Computed values

Compound & Symmetry & Case & Theory & Remark & Result \\
\hline
alpha-cristobalite SiO$_2$ (101) surface carrying 4.9 × 10¹⁴ single silanols/cm² & - & band of the Si-O stretch of OH bonded to Si (mixed with the motion of the slab's own bonds; one mode per cell) at the reacting site before the step La-O-H* + Hf(NMe2)4 → La-O-Hf(NMe2)3* + HNMe2 (earlier: LaCp3 binds at O-H and loses Cp as CpH, then H2O replaces the grafted group's Cp with OH, releasing CpH (twice)), 1.6 nm² cell & r2SCAN+rVV10 & not checked against measurements; other bonds also changed, which the equation doesn't show & integrated IR absorption intensity per cell, polarised along the surface normal 39 km/mol \\
wurtzite GaN & - & Mo at an interstitial site, charge +2, spin 1, about Cs symmetry, nucleus: N with 3 Ga at 1.93 to 1.96 Å and 1 Mo at 2.08 Å, 2.08 Å from the atom with the most spin & HSE06 hybrid DFT & - & ¹⁴N Fermi contact hyperfine constant 0.95 MHz; ¹⁴N anisotropic hyperfine constant b (A∥ = a + 2b) -1.90 MHz; ¹⁴N quadrupole coupling constant e²qQ/h -1.38 MHz; quadrupole asymmetry parameter 0.21; net spin within the atom's Voronoi cell 0.149 electrons; s-orbital spin population in the atom's PAW sphere 0.002 electrons \\
WF$_6$ on clean amorphous HfO$_2$ & - & coverage 0.84 per nm², intact & RPBE-D3//r2SCAN+rVV10 & not checked against measurements; one small patch, and a learned potential made the glass; at best metastable, as a reacted form is lower in r2SCAN+rVV10; a bond of the surface opens & adsorption energy E$_{ads}$ (negative = exothermic) -1.59 eV \\
glassy Al$_3$O$_3$N & - & reaction Al-O + H2 → Al-H + H-O of one molecule with one Al-O bond, at one 1.78 Å bond picked for a low product, with the attacked Al bonded to 4 O and 1 N, and the leaving O to 3 Al at angles of 131° and 134° to the bond & r2SCAN+rVV10 & not checked against measurements; a learned potential made the glass; the search is unsure in glasses with a metal & pre-reactive complex energy relative to the separated reactants (free molecule and empty glass) 0.71 eV \\
an O vacancy holding one H in amorphous In-Hf oxide (In:Hf = 5:1) & - & - & DD-PBE0 & a learned potential made the glass; not checked against measurements; leaves out levels buried in the valence band; some of its traps are shallow in r2SCAN, and may ionise in a larger cell & std. dev. over sites of the occupied defect KS level, charge -1 0.42 eV \\
Mo & Im$\bar{3}$m, #229 & freestanding 2.9 nm thick membrane with (110) surface orientation, made, 13 atomic layers, with 7.1 F atoms/nm² adsorbed in an ordered layer on the top face, 300 K, current along [1-1-1], by projection on atomic spheres & r2SCAN meta-GGA & - & fraction of the ballistic conductance carried by layer 12 from the top 6.6 %; fraction of the ballistic conductance carried by layer 13 from the top 12.9 % \\
SiH$_3$CH$_3$* → CH$_3$* + SiH$_3$* step on a mixed Ni/Si-terminated NiSi(111) slab carrying 6.9 co-adsorbed Cl per nm² & - & 1.16 nm² cell & harmonic transition-state theory on rev-vdW-DF2 & this method missed its lab check on clean surfaces' barriers; the barrier may be too high, as the path starts above the reactants' lowest state; the saddle has no imaginary mode on a rigid slab; the layer rearranges into a higher form than its reference, and a lower one may exist & log10 k$_{fwd}$ (s⁻¹) at 200 °C -9.7; log10 k$_{fwd}$ (s⁻¹) at 300 °C -6.1; log10 k$_{fwd}$ (s⁻¹) at 400 °C -3.5; base-10 logarithm of the reaction probability per incident gas molecule at 300 °C, if not blocked by the layer -19.2 \\
elementary step SiBr$_2$N(CH$_3$)$_2$* → N(CH$_3$)$_2$* + SiBr$_2$* over Si/Ti-terminated C54-TiSi$_2$(131) with lattice axes ordered a < b < c & - & - & harmonic transition-state theory on optB88-vdW//rev-vdW-DF2 & the same calculation in rev-vdW-DF2 missed its lab check on barriers; a bond is so stretched that an adsorbate may be little more than its pieces; only an estimate, as no saddle converged; a reactant or product has no intact minimum; further bonds break past the saddle & log10 k$_{fwd}$ (s⁻¹) at 200 °C 5.3; log10 k$_{fwd}$ (s⁻¹) at 300 °C 6.6; log10 k$_{fwd}$ (s⁻¹) at 400 °C 7.5 \\
the aqueous cleavage of the Si-N bond of Si(NH2)2(OH)-NHSiH3 (a cluster model of silicon nitride) by HF2⁻ & - & 2 further explicit waters, etchant at 1 mol/L, associative path & ωB97M-V/SMD//B3LYP-D4 & this method missed its lab check & relative Gibbs energy of the pre-reactive complex (25 °C, separated reactants as zero) 16.5 kJ/mol; Gibbs energy of activation Δ‡G for TS1 measured from the isolated reactants (formation of the Si-F bond, 25 °C) 42.8 kJ/mol; Gibbs free energy at 25 °C of adduct intermediate Int1 referenced to the infinitely separated reactants -29.7 kJ/mol; Gibbs free energy of TS2 (Si–F bond formation) relative to the separated reactants at 25 °C 33.7 kJ/mol; ΔG of the second intermediate vs. separated reactants (adduct, 25 °C) 10.2 kJ/mol; ΔG(TS3, H transfer) vs. separated reactants at 25 °C 31.2 kJ/mol \\
chemisorbed atomic N on an Ru(0001) surface carrying 1.9 × 10¹⁴ cyclohexa-1,3-diene molecules per cm² & - & 1.59 nm² cell, chd: 1,3-cyclohexadiene & RPBE//rev-vdW-DF2 & the same calculation in rev-vdW-DF2 missed its lab check on clean surfaces; the clean surface's cell may differ in width & shift in adsorption energy vs. the clean surface (positive if weaker) 0.12 eV \\
hydroxylated bixbyite In2O3(111), with 3.4 bridging OH per nm² & - & reaction O-H* + InMe2(OiPr) → O-InMe(OiPr)* + CH4 (first ligand exchange), 1.78 nm² cell & transition-state theory on rev-vdW-DF2//r2SCAN+rVV10 & r2SCAN+rVV10 missed its lab check on barriers & lg(k/s⁻¹), adsorbed state → TS, at 100 °C -3.9; lg(k/s⁻¹), adsorbed state → TS, at 200 °C -0.3; lg(k/s⁻¹), adsorbed state → TS, at 300 °C 2.1; lg(k/s⁻¹), adsorbed state → TS, at 400 °C 3.8 \\
interstitial O at the Σ9 (221)[1-10] symmetric tilt grain boundary in diamond-cubic Si & - & charge 0, one solute atom per 1.33 nm² & HSE06 hybrid DFT & not checked against measurements & segregation energy at the most stable site, relative to an interstitial site in bulk Si (negative = favorable segregation) -0.50 eV \\
gas-phase ligand exchange Rh(EtCp)(cod) + AlH3 → RhH(cod) + AlH2(EtCp) & - & cod: 1,5-cyclooctadiene & ωB97M-V//ωB97X-D3(BJ) & not checked against measurements & enthalpy of reaction at 298 K 124.2 kJ/mol; ΔG$_{rxn}$ (100 °C, 1 bar) 103.4 kJ/mol; ΔG$_{rxn}$ (200 °C, 1 bar) 97.3 kJ/mol; ΔG$_{rxn}$ (300 °C, 1 bar) 91.2 kJ/mol; ΔG$_{rxn}$ (400 °C, 1 bar) 84.9 kJ/mol \\
pristine (0001) facet of Ti & - & ordered monolayer of the amine C8H19N (R-NH2 → RNH2*, R = octyl), 5.39 molecules per nm², 2 per cell & BEEF-vdW on rev-vdW-DF2 geometries & this kind of calculation missed its lab check; r2SCAN+rVV10's magnetism here may be an artefact; such changes were mostly too negative; without spin, though the layer may be magnetic; its size may be too small, as electrons may leak into the layer & work function shift ΔΦ on coating -2.65 eV \\
gas-phase dissociative ionization e⁻ + CoFCl(tmeda) → CoCl(tmeda)⁺ + F + 2 e⁻ & - & tmeda: tetramethylethylenediamine & r2SCAN-D4//ωB97X-D3(BJ) & not checked against measurements & thermochemical reaction threshold ΔE(0 K) 10.58 eV \\
gaseous SiCl3(SH) & - & name: trichloro(sulfanyl)silane & binary-encounter-Bethe (BEB) theory on Hartree-Fock orbitals with an ωB97M-V threshold & this method missed its lab check & maximum total electron ionization cross section σ$_{max}$ 14.9 Å² \\
amorphous Al2O3 on amorphous InGaZnO4 & - & O atom (bonded to 1 H at 0.97 Å, 1 Ga at 1.85 Å and 1 Zn at 1.94 Å; bonded to the added H; 1.5 Å into the amorphous InGaZnO4 from the interface) at Sn on Ga's site with added H (charge +2; 2.0 Å into the amorphous InGaZnO4 from the interface) in a stack & HSE06 ΔSCF & atoms' shifts narrowly missed their lab check; one small model of the interface; includes a wider rearrangement of the stack & O 1s core-level shift with respect to the mean binding energy in the interior of a-InGaZnO$_4$ without the defect 1.92 eV \\
hafnium carbide HfC & Fm$\bar{3}$m, #225 & Nb on the Hf site & PBEsol on r2SCAN geometries & not checked against measurements & solution energy of Nb relative to bulk Nb and bulk Hf 0.53 eV \\
Ga2O3 & R-3c & corundum-type structure, in tension along [0001], other stresses relaxed & HSE06 on r2SCAN geometries & the same calculation in r2SCAN missed its lab check; in r2SCAN an instability sets in before the peak & theoretical tensile strength (estimated at the strain of the r2SCAN stress peak) 48.8 GPa \\
2H-MoS2 & P63/mmc & Cl on S's site next to Re on Mo's site, 2H polytype, at the measured lattice, charge 0, atom: Re with 5 S at 2.31 to 2.38 Å, part of the defect & PBEsol ΔSCF on r2SCAN geometries & such values missed their lab check, which had only other elements; the frozen core may make Re's shifts too large & Re 4f core-level shift with respect to Re_Mo in the +1 charge state -1.44 eV \\
the gas-phase abstraction Co(acac)2 + O → Co(CH3C(O)CHC(CH2)O)(acac) + OH & - & acac: acetylacetonate & transition-state theory with Eckart tunneling on PBE0-D3(BJ)//ωB97X-D3(BJ) & not checked against measurements; the pair may be trapped as a complex & log10 of the rate constant in cm³ molecule⁻¹ s⁻¹ (100 °C, sextet path, high-pressure limit) -12.7; log10 of the rate constant in cm³ molecule⁻¹ s⁻¹ (200 °C, sextet path, high-pressure limit) -12.6; log10 of the rate constant in cm³ molecule⁻¹ s⁻¹ (300 °C, sextet path, high-pressure limit) -12.5; log10 of the rate constant in cm³ molecule⁻¹ s⁻¹ (400 °C, sextet path, high-pressure limit) -12.4 \\
Si2N2O & Cmc21 & vacancy of Si, in its lowest form at each charge & r2SCAN meta-GGA & a doubtful state; the supercell may bias an open shell's anisotropy; not checked against measurements & minimum eigenvalue of the elastic dipole tensor P(q = +1), electron chemical potential at the VBM (positive for a defect that expands the host) -26.6 eV; middle eigenvalue of the elastic dipole tensor, charge state +1, E$_F$ at the valence band maximum (positive for lattice expansion) -8.2 eV; largest principal value of the elastic dipole tensor in charge state +1 with the Fermi level at the VBM (positive for lattice expansion) 9.5 eV \\
amorphous GaZnO_x (Ga/Zn = 2/1) & - & Ga atom (bonded to 4 O; 3.68 Å from the defect) at interstitial H (charge +1; as a hydroxyl; nearest metals Ga at 2.3 Å, Ga at 2.6 Å, Ga at 2.7 Å, Ga at 3.1 Å and Ga at 3.3 Å) & r2SCAN meta-GGA & such values missed their lab check; a learned potential made the glass; includes a lasting rearrangement of the glass & C_Q(⁷¹Ga) -11.7 MHz; η (EFG) 0.85 \\
HfSiO$_4$ & I4$_1$/amd, #141 & pair made of a Si antisite on the Hf site and an O vacancy, charge +1, spin 1/2, about Cs symmetry, nucleus: Hf with 8 O at 2.10 to 2.28 Å, 3.65 Å from the atom with the most spin & PBEsol on HSE06 geometries & this charge is never the stable one & net spin within the atom's Voronoi cell 0.013 electrons \\
β-Si3N4(0001) with 6.0 NH2 and 6.0 NH per nm² & - & reaction N-SiH2Cl* + N → N-SiHCl* + NH (hydrogen abstraction by a radical; following N-H* + SiH2Cl2 → N-SiH2Cl* + HCl; the grafted Si is bonded to one NH of the surface), 1.50 nm² cell & HSE06-D3(BJ)//r2SCAN+rVV10 & not checked against measurements & energy of reaction ΔE$_r$ (reactants and products both separated) 0.26 eV; net energy change for adsorption plus surface reaction, starting from separated reactants and excluding product desorption 0.07 eV; energy cost of releasing the product molecule from the surface into the gas phase 0.19 eV \\
amorphous Ga-Zn oxide (Ga:Zn = 1:1) & - & Zn atom (neighbours O at 1.90, 1.90, 2.10 and 2.19 Å; nearest metal Zn at 3.05 Å; 4.84 Å from the defect) at an O vacancy holding one H (charge 0; as H on metal; the missing O was bonded to 1 Ga and 3 Zn; nearest metals Zn at 1.8 Å, Zn at 1.9 Å, Ga at 1.9 Å, Ga at 2.9 Å and Zn at 3.0 Å) & r2SCAN meta-GGA & not checked against measurements; a learned potential made the glass; it may ionize in a larger cell; the isotropic part lacks core polarization; this form is never the stable one in HSE06 & contact hyperfine coupling to the Zn-67 nucleus 36.3 MHz; ⁶⁷Zn hyperfine coupling A$_{xx}$ (smallest-magnitude principal value) 35.6 MHz; intermediate-magnitude principal value of the ⁶⁷Zn hyperfine tensor 36.0 MHz; principal ⁶⁷Zn hyperfine coupling constant of largest magnitude 37.5 MHz \\
amorphous InZnO_x (In/Zn = 2/1) & - & O atom (bonded to 2 In and 2 Zn; 3.99 Å from the defect) at interstitial H (charge -1; as a hydroxyl; nearest metals Zn at 2.4 Å, Zn at 2.6 Å, In at 2.7 Å, In at 2.8 Å and In at 2.8 Å) & HSE06 on r2SCAN geometries & such values missed their lab check; a learned potential made the glass; it may ionize in a larger cell; metals trap two of the electrons, and in HSE06 such forms are almost never as stable as charge +1; the sign means little, as η is near 1 & ¹⁷O quadrupole coupling C_Q (eQV_zz/h) -2.33 MHz \\
H-terminated Ge(111) with one H per top-layer Ge atom & - & reaction Ge-H* + AlMe3 → Ge-AlMe2* + CH4 (ligand exchange on a hydrogen-ended surface), 1.25 nm² cell & RPBE//r2SCAN+rVV10 & not checked against measurements & pre-reaction adsorption energy, negative when bound 0.12 eV; E$_{rxn}$ (separated products vs. separated reactants) -0.62 eV; E$_{rxn}$ with the gaseous product still adsorbed, relative to the separated reactants -0.45 eV; E$_{des}$ (product) -0.17 eV \\
amorphous Si$_{40}$C$_{44}$H$_{60}$ (SiC:H, [H] = 42 at.%) & - & reaction Si-CH3 + CH3OH → Si-OCH3 + CH4 of one molecule with one Si-CH3 bond, at one 1.85 Å bond picked for a low transition state, with the attacked Si bonded to 4 C, and the leaving C to 3 H and 1 Si at angles of 105°, 111° and 116° to the bond, at the transition state & r2SCAN+rVV10 & the glass is a bond-switching model & partial-Hessian imaginary frequency (remaining host atoms fixed) 1226 cm^-1; distance of the departing carbon atom from the attacked silicon atom 2.12 Å; Si–O distance (attacked atom to the molecule's O) 1.90 Å; O(molecule)–H(transferred) distance 1.18 Å; distance between the leaving C and the transferred H 1.41 Å \\
wurtzite Al$_{0.75}$Sc$_{0.25}$N alloyed with Mg and Si at 4.17% and 4.17% of the cation sites, respectively & - & stress-free, one quasi-random Al32Sc12Si2Mg2N48 cell, uniform polarization reversal through the layered hexagonal structure & HSE06 on r2SCAN+rVV10 geometries & not checked against measurements & ferroelectric switching barrier 121.1 meV per formula unit \\
zinc-blende GaP & F-43m & Ga on P's site, charge -1, spin 1/2, about Cs symmetry, nucleus: Ga with 1 Ga at 2.36 Å and 3 P at 2.36 to 2.40 Å, 2.36 Å from the atom with the most spin, mean of 2 alike & r2SCAN on HSE06 geometries & - & net spin within the atom's Voronoi cell 0.032 electrons \\
the reaction SiH2Cl2* → SiHCl2* + H* on Si-terminated NbSi2(10-12) precovered with 13.7 Si per nm² & - & 1.53 nm² cell & optB88-vdW//rev-vdW-DF2 & not checked against measurements; the surface itself rearranges; the layer has a lower arrangement that the search missed & reaction energy at infinite separation of the adsorbed species -1.01 eV \\